At the r2SCAN meta-GGA level, rhombohedral Sc8Ge3BiTe4 (R-3m) shows a shear modulus of 44.8 GPa, a Young's modulus of 111 GPa, a Poisson ratio of 0.24, a density of 5.57 g/cm³, a hydrostatic bulk modulus of 70.2 GPa and a universal anisotropy index of 0.39.
According to r2SCAN meta-GGA, SrCaMgGa (F-43m) has a shear modulus of 19.3 GPa, a Young's modulus of 47.5 GPa, a Poisson ratio of 0.23, a density of 3.12 g/cm³, a hydrostatic bulk modulus of 29.5 GPa and a universal anisotropy index of 1.4.
At the r2SCAN meta-GGA level, monoclinic ordered AgTe0.5S1.5 (Cc) shows a shear modulus of 11.6 GPa, a Young's modulus of 30.8 GPa, a Poisson ratio of 0.33, a density of 5.14 g/cm³, a hydrostatic bulk modulus of 26.1 GPa and a universal anisotropy index of 2.0.
At the r2SCAN meta-GGA level, orthorhombic Ba2BN2F (Pnma) shows a shear modulus of 15.9 GPa, a Young's modulus of 43.8 GPa, a Poisson ratio of 0.38, a density of 4.71 g/cm³, a hydrostatic bulk modulus of 61.4 GPa and a universal anisotropy index of 3.8.